{"formula": "a-ZrO2–Tc3Pt interface", "xc": "r2SCAN", "remark": "a learned potential made the glass", "Φm,vac (separated metal slab) [eV]": 4.451, "work per unit area to separate the interface without relaxation [J m-2]": 2.481}
{"formula": "a-HfO2–crystalline Sc interface", "xc": "r2SCAN", "remark": "a learned potential made the glass", "Φm,vac (separated metal slab) [eV]": 3.472, "work per unit area to separate the interface without relaxation [J m-2]": 4.274}
{"formula": "a-HfO2–WSi3 interface", "xc": "r2SCAN", "remark": "a learned potential made the glass", "Φm,vac (separated metal slab) [eV]": 4.752, "work per unit area to separate the interface without relaxation [J m-2]": 1.630}
{"formula": "a-ZrO2–largely disordered La3Lu interface", "xc": "r2SCAN", "remark": "a learned potential made the glass", "Φm,vac (separated metal slab) [eV]": 2.870, "work per unit area to separate the interface without relaxation [J m-2]": 4.692}